First-principles data

[LDA] Al4PSb3 on +0%-strained GaSb (cation first) (remark: positive if it keeps its carrier in the second material): valence band discontinuity = 0.448 eV, offset between the conduction band minima = 0.395 eV
[LDA] AlIn3As4 on +0.25%-strained AlGa3As2Sb2 (cation first) (remark: positive if it keeps its carrier in the second material): valence band discontinuity = 0.388 eV, offset between the conduction band minima = -0.240 eV
[LDA] AlGaAs2 on +0%-strained GaAs (cation first) (remark: positive if it keeps its carrier in the second material): valence band discontinuity = 0.252 eV, offset between the conduction band minima = 0.393 eV
[HSE06 with PBE spin-orbit shift and PBE potential alignment] InP on GaInAs2 at +0% strain, cation first (remark: positive if it keeps its carrier in the second material): valence band discontinuity = 0.432 eV, offset between the conduction band minima = 0.403 eV